DFT results

Formula  Space group  Case  Theory  Remark  Result
beta-Si3N4  P6_3/m, no. 176  Ga substitutional on Si, charge state -1, free-carrier scattering neglected, defect concentration 1 × 10²⁰ cm⁻³, directionally averaged  r2SCAN + T-matrix and Boltzmann transport  this method missed its lab check on dopants that give free carriers; the defect's scattering is probably a little low; this method makes the pure crystal's conductivity far too high  lattice contribution to the thermal conductivity at 200 K 138 W/m·K; lattice contribution to the thermal conductivity at 400 K 72.9 W/m·K; lattice contribution to the thermal conductivity at 600 K 51.5 W/m·K
amorphous Al2O3 surface bearing 7.2 OH groups per nm²  -  reaction O-H* + Ru(tmm)(CO)3 → O-Ru(CO)3(tmm·H)* (Ru(tmm)(CO)3 = tricarbonyl(trimethylenemethane)ruthenium) at a full inhibitor layer of butylphosphonic acid (bound by BuPO3H2 + OH* → PC4H10O3* + H2O; 5.4 per nm²), surface cell area 1.11 nm², p = 10 Pa  transition-state theory on rev-vdW-DF2//r2SCAN+rVV10  not checked against measurements; a structure isn't fully relaxed; from a constrained structure, not a true saddle; one patch of a glass that a learned potential made; the reference layer relaxed to a lower form; the slab has a lower form; with estimated vibrations  log10 of the surface reaction rate constant relative to the adsorbed state, k in s⁻¹, T = 250 °C -120.9
gas-phase reaction Ta(CH3)3Cl2 → Ta(CH2)(CH3)Cl2 + CH4  -  -  ωB97M-V//PBE0-D3(BJ)  not checked against measurements  reaction enthalpy ΔrH at T = 298 K 64.1 kJ mol⁻¹
alpha-cristobalite SiO2 (101) surface carrying 4.9 × 10¹⁴ NH2/cm²  -  band of the rock of NH2 bonded to Si (2 modes per cell) at the reacting site after the step N-H* + Hf(NEtMe)4 → N-Hf(NEtMe)3* + HNEtMe, in-plane cell area of 1.6 nm²  DFT (PBEsol)  not checked against measurements; one of several forms of this termination; the product may have lower forms  absolute IR intensity A per cell (E-field perpendicular to the surface) 0.8 km/mol